First-principles data

Calculations on orthorhombic Bi<sub>3</sub>RuO<sub>7</sub> (space group C222<sub>1</sub>) with r2SCAN shifted to the HSE06 gap yield a calculated onset above band gap of 0.17 eV, an onset of direct absorption at 10 per μm of 1.37 eV, a direct absorption at 589 nm of 28 per μm and an efficiency of an ideal solar cell 0.5 μm thick by direct absorption of 28.8 %.
Calculations on tetragonal AcNbON<sub>2</sub> (space group P4mm) with r2SCAN shifted to the HSE06 gap yield a calculated onset above band gap of 0.70 eV, an onset of direct absorption at 10 per μm of 1.46 eV, a direct absorption at 589 nm of 10 per μm and an efficiency of an ideal solar cell 0.5 μm thick by direct absorption of 12.3 %.
With r2SCAN shifted to the HSE06 gap, we obtain for trigonal LiVSeS (space group P-3m1) a calculated onset above band gap of 0.17 eV, an onset of direct absorption at 10 per μm of 1.58 eV and an efficiency of an ideal solar cell 0.5 μm thick by direct absorption of 26.8 %.
Calculations on trigonal BiTiRuO<sub>6</sub> (space group P312) with r2SCAN shifted to the HSE06 gap yield a calculated onset above band gap of 0.31 eV, an onset of direct absorption at 10 per μm of 2.04 eV, a direct absorption at 589 nm of 18 per μm and an efficiency of an ideal solar cell 0.5 μm thick by direct absorption of 24.1 %.